Calculations on the Si vacancy on Si-terminated ThSi2-type LaSi2(101) (ideal cut) with PBEsol + transition-state theory with r2SCAN vibrations (remark: the same calculation in r2SCAN missed its lab check on pure metals' adatoms; its lowest form is 2 × Si vacancy plus Si adatom; a lower path may exist; a lower form of the defect may exist; may not be converged with the cell's size; another, rearranged cut of this plane is lower; this ideal face wouldn't be stable in equilibrium) yield a log10 of the surface-defect hopping diffusivity in cm²/s at 300 °C, transverse to [010] of -22.4.
With r2SCAN + transition-state theory with r2SCAN vibrations, we obtain for the Mo adatom on Si-terminated C11b MoSi2(112) (top atoms shifted to the lowest form found in the cut's own cell) (remark: this method missed its lab check on pure metals' adatoms; a lower path may exist; may depend on the cell's size; uses lower magnetic states in which it wasn't relaxed; this form of the face wouldn't be stable in equilibrium) a log10 of the surface-defect hopping diffusivity in cm²/s at 300 °C, transverse to [11-1] of -15.4.